{"compound": "gaseous GeMe3(dmp)", "system": "name: (3-dimethylaminopropyl)trimethylgermane", "method": "binary-encounter-Bethe (BEB) theory on Hartree-Fock orbitals with an ωB97M-V threshold", "remark": "not checked against measurements", "total EI cross section (70 eV) [Å²]": 27.7, "total EI cross section (100 eV) [Å²]": 26.9, "total EI cross section (200 eV) [Å²]": 21.2, "total EI cross section (500 eV) [Å²]": 12.3, "total EI cross section (1000 eV) [Å²]": 7.42}
{"compound": "5-layer stack of InSe in AbbA BccB CaaC AbbA CaaC stacking", "system": "stacking notation starts at the bottom, capitals mark anions", "method": "optB86b-vdW", "remark": "not checked against measurements; sensitive to the choice of valence shells", "binding energy per interface between layers [meV Å⁻²]": 18.84}
{"compound": "indium zinc oxide (amorphous, 5 In per 1 Zn)", "system": "O atom (of a hydroxyl; neighbours In at 2.24 Å (which has 6 O), In at 2.37 Å (6 O), In at 2.46 Å (6 O); H at 0.971 Å; 0.97 Å from the defect) at interstitial H (charge +1; as a hydroxyl; nearest metals In at 2.7 Å, Zn at 2.7 Å, In at 2.8 Å, In at 2.9 Å and In at 3.2 Å)", "method": "LAK with a full core hole on r²SCAN geometries", "remark": "such values missed their lab check; a learned potential made the glass; includes a lasting rearrangement of the glass", "chemical shift of the O K absorption edge onset vs. the same atom with the defect absent [eV]": 1.29, "shift in the center of gravity of the O K-edge absorption relative to the same atom without the defect [eV]": 0.84}
{"compound": "As dangling bond (backed by two Ga) with Se in place of the As near the interface of Al2O3 on As-terminated GaAs(001)", "system": "0.7 Å below the upper Al2O3/As-terminated GaAs(001) interface (interface 1), in the GaAs", "method": "HISS", "remark": "one site in one model; a metastable level in HSE06; the carrier is trapped on other atoms nearby; the same calculation in HSE06 missed its lab check", "defect transition level (+2/+1) above EV of GaAs [eV]": 0.04, "defect transition level (+1/0) above EV of GaAs [eV]": 0.06}
{"compound": "reaction Rh(hfac)(CO)2* → Rh(hfac)(CO)* + CO* on Rh(100)", "system": "hfac: hexafluoroacetylacetonate", "method": "RPBE//rev-vdW-DF2", "ETS − EIS, with the adsorbed reactant as initial state [eV]": 0.19, "transition-state energy relative to the gas-phase reactant [eV]": -1.18}
{"compound": "alpha-cristobalite SiO2 (101) surface carrying 4.9 × 10¹⁴ single silanols/cm²", "system": "band of the antisymmetric deformation of CH3 bonded to Al (4 modes per cell) at the reacting site after the step Hf-O-H* + AlMe3 → Hf-O-AlMe2* + CH4 (earlier: HfCl4 binds at O-H and loses Cl as HCl, then H2O replaces the grafted group's Cl with OH, releasing HCl (three times)), 1.6 nm² supercell", "method": "rev-vdW-DF2", "remark": "not checked against measurements; the product may have lower forms", "IR band intensity per simulation cell (electric field along the surface normal) [km/mol]": 0.7}
{"compound": "Co atom inserted into amorphous Ge2As3Se5", "system": "+1 charge state, Fermi level at the middle of the gap, averaged over supercells using the most stable site in each", "method": "r²SCAN+rVV10 on r²SCAN geometries", "remark": "not checked against measurements; a learned potential made the glass; the guest binds to a flaw of the glass in some cells", "dissolution energy relative to bulk Co [eV]": 0.16, "insertion energy relative to an isolated Co atom [eV]": -4.73}
{"compound": "amorphous In-Zn oxide (In:Zn = 2:1)", "system": "O atom (bonded to 1 In and 3 Zn; 1.97 Å from the defect) at interstitial H (charge +1; as a hydroxyl; nearest metals Zn at 2.4 Å, In at 2.5 Å, In at 2.6 Å, In at 2.7 Å and Zn at 2.8 Å)", "method": "HSE06 on r²SCAN geometries", "remark": "such values missed their lab check; a learned potential made the glass", "¹⁷O quadrupolar coupling constant C_Q [MHz]": -2.29}
{"compound": "clean β-Si3N4(0001) slab", "system": "C atom (in C4F5; bonded to F and 2 C; one of 2 alike) of reacted octafluorocyclobutane (split into C4F5 (on N and Si) and 3 × F (on Si)), θ = 0.67 nm⁻²", "method": "HSE06 ΔSCF on r²SCAN+rVV10 geometries", "remark": "its lab check passed, but had no case like this; the surface is metastable, as it has a lower form; other products may be lower; less sure, as electrons probably drifted into a level that the hole pulls down", "C 1s core-level binding energy (CLBE, from the surface's pre-adsorption vacuum level, aligned to one measured peak) [eV]": 294.05}
{"compound": "bare rutile GeO2(110)", "system": "ordered monolayer of the sulfonic acid C12H26O3S (R-SO3H → RSO3* + H*, R = dodecyl, H* on a surface anion), 2.8 molecules per nm², 1 per cell", "method": "rev-vdW-DF2", "remark": "this kind of calculation missed its lab check; sensitive to the slab's thickness", "z_max(molecules) − z_max(uncoated surface), excluding H atoms [angstrom]": 9.9}
{"compound": "Mo2C", "space_group": "Pbcn, No. 60", "system": "lithium on the molybdenum site, chemical-potential range limited by precipitation of the pure elements or by vacancies forming spontaneously, without other compounds as competing phases", "method": "RPBE on r²SCAN geometries", "remark": "not checked against measurements", "defect formation energy of dissolved Li, Mo-rich chemical potentials, bulk Li reference [eV]": 0.70, "defect formation energy of dissolved Li, C-rich chemical potentials, bulk Li reference [eV]": 0.42}
{"compound": "MgO", "space_group": "Fm-3m", "system": "Hf on Mg's site, charge 0, spin 1, about C2h symmetry, nucleus: O with 6 Mg at 2.10 to 2.11 Å, 3.64 Å from the atom with the most spin, mean of 4 alike", "method": "PBEsol on HSE06 geometries", "remark": "another electronic state than HSE06's; not a gapped ground state in this method", "a_iso(¹⁷O) [MHz]": -15.6, "axial component of the ¹⁷O hyperfine tensor, (A∥ − A_iso)/2 [MHz]": -0.32, "¹⁷O NQCC [MHz]": 0.22, "Voronoi spin population of the atom [electrons]": 0.011}
{"compound": "non-crystalline Ga2O3", "system": "Ga atom (bonded to 4 O; 3.21 Å from the defect) at an O vacancy with one H 2.6 Å away (charge -1; as H on metal; the missing O was bonded to 4 Ga; the metals nearest to the vacant site are Ga at 1.5 Å, Ga at 1.8 Å, Ga at 2.3 Å, Ga at 2.3 Å and Ga at 3.3 Å)", "method": "LAK on r²SCAN geometries", "remark": "such values missed their lab check; a learned potential made the glass; metals trap two of the electrons", "NQCC C_Q for Ga-71 [MHz]": -8.1}
{"compound": "splitting of an adsorbed CN species into atomic C and atomic N, both adsorbed on Ir(100)", "method": "rev-vdW-DF2", "remark": "not checked against measurements", "surface reaction energy ΔE, each adsorbate in its own cell [eV]": -0.03}
{"compound": "pre-reaction complex of the gas-phase protolysis Sn(CH3)2F2 + HF → Sn(CH3)F3 + CH4", "system": "singlet state", "method": "ωB97X-D3(BJ)", "relative entropy at 298 K and 1 bar (vs. separated reactants) [J/(mol K)]": -124.1, "Hirshfeld partial charge summed over the first reactant's atoms [e]": 0.06}
{"compound": "the reaction MoH2Cp2* → MoH2(Cp)* + (Cp)* on Mo(111)", "method": "RPBE//rev-vdW-DF2", "remark": "this method puts whole depositions too far uphill; an adsorbate's ring lies on the surface, and has nearly left its metal", "surface reaction energy ΔE, each adsorbate in its own cell [eV]": -1.14}
{"compound": "Ru(CH2CHCHCH2)(CO)3(ads) → Ru(CH2CHCHCH)(CO)3(ads) + H(ads) on Ru(0001) at a CH2CHCHCH2 precoverage of 1.9 nm⁻²", "system": "1.59 nm² surface supercell", "method": "harmonic transition-state theory on rev-vdW-DF2", "remark": "this method missed its lab check on clean surfaces' barriers; a ligand is bound by another atom than usual; may be too fast, as any rise to the separated fragments isn't counted", "log10(kf/s⁻¹) at 200 °C": 11.2, "log10(kf/s⁻¹) at 300 °C": 11.5, "log10(kf/s⁻¹) at 400 °C": 11.8}
{"compound": "TS of the ligand exchange WBr5(g) + GeH4(g) → WHBr4(g) + GeH3Br(g)", "system": "reaction path with spin multiplicity 2", "method": "ωB97X-D3(BJ)", "length of the forming Ge–Br bond [angstrom]": 2.62, "Mayer's bond order for the nascent germanium-bromine bond": 0.50}
{"compound": "unimolecular decomposition of AuCl(PF3)(g) to Au(PF3)(g) and Cl(g)", "method": "CCSD(T)//ωB97X-D3(BJ)", "remark": "not checked against measurements", "ΔE_diss(0 K) [eV]": 4.50}
{"compound": "amorphous In-Zn oxide (In:Zn = 1:5)", "system": "O atom (bonded to 2 In and 2 Zn; 3.60 Å from the defect) at an O vacancy (charge +2; the missing O was bonded to 1 In and 3 Zn; nearest metals Zn at 2.4 Å, Zn at 2.5 Å, Zn at 2.7 Å, Zn at 3.1 Å and In at 3.1 Å)", "method": "r2SCAN", "remark": "not checked against measurements; a learned potential made the glass; includes a lasting rearrangement of the glass; without the cell's charged background, about 0.2 eV higher per unit of positive charge; with the core hole its sign may differ", "initial-state contribution to the O 1s binding energy shift from the average over O atoms in the defect-free film [eV]": 0.33, "initial-state ΔBE(O 1s) vs. the same atom without the defect [eV]": 0.21}
{"compound": "splitting of Al(CH3)3* into Al(CH3)2* and CH3* on the aluminum-terminated (110) face of Al3Ti already carrying 6.4 adsorbed iodine atoms per square nanometer", "system": "1.4 nm² surface supercell", "method": "optB88-vdW//rev-vdW-DF2", "remark": "the same calculation in rev-vdW-DF2 missed its lab check on clean surfaces' barriers; the layer has a lower arrangement that the search missed; the layer rearranges into a higher form than its reference, and a lower one may exist", "ETS − EIS, with the adsorbed reactant as initial state [eV]": 1.03, "transition-state energy relative to the gas-phase reactant [eV]": 0.40}
{"compound": "indium gallium oxide (amorphous, 1 In per 1 Ga)", "system": "Ga atom (with a share of the trapped electrons; neighbours O at 1.88, 1.93, 2.01 and 2.31 Å; nearest metal Ga at 2.45 Å; 2.81 Å from the defect) at an O vacancy holding one H (charge -1; as H on metal; the missing O was bonded to 2 In and 2 Ga; nearest metals Ga at 2.3 Å, In at 2.3 Å, Ga at 2.5 Å, In at 2.7 Å and Ga at 2.8 Å)", "method": "r²SCAN ΔSCF", "remark": "not checked against measurements; a learned potential made the glass; it may ionize in a larger cell; metals trap two of the electrons, and in HSE06 such forms are almost never as stable as charge +1; without the cell's charged background, about 0.2 eV higher per unit of positive charge", "XPS chemical shift ΔEb of the Ga 2p level relative to its mean in the defect-free film [eV]": -1.23}
{"compound": "4H-SiC", "system": "complex formed by germanium on the silicon site and boron on the carbon site, 4H polytype, charge +1, spin 1, on the hexagonal site of Si and the quasi-cubic site of C, about C1 symmetry, nucleus: C with 4 Si at 1.88 to 1.90 Å, 3.04 Å from the atom with the most spin", "method": "HSE06", "remark": "the ground state is unsure", "¹³C Fermi contact term a [MHz]": 5.91, "dipolar ¹³C hyperfine coupling constant T (A∥ = a_iso + 2T) [MHz]": 4.02, "Voronoi spin population of the atom [electrons]": 0.084, "atomic s spin population ρs (PAW sphere) [electrons]": 0.003, "p-projected spin magnetization within the atom's PAW sphere [electrons]": 0.051}
{"compound": "amorphous Ga-Zn oxide (Ga:Zn = 1:1)", "system": "O atom (of a hydroxyl; neighbours Zn at 1.95 Å (which has 4 O), Zn at 1.95 Å (4 O), Zn at 2.35 Å (4 O); H at 0.970 Å; 0.97 Å from the defect) at interstitial H (charge +1; as a hydroxyl; nearest metals Zn at 2.3 Å, Zn at 2.4 Å, Zn at 2.5 Å, Zn at 2.8 Å and Zn at 3.2 Å)", "method": "r²SCAN with half a core hole", "remark": "such values missed their lab check; a learned potential made the glass", "chemical shift of the O K absorption edge onset vs. the same atom with the defect absent [eV]": 2.56, "shift in the center of gravity of the O K-edge absorption relative to the same atom without the defect [eV]": 1.19}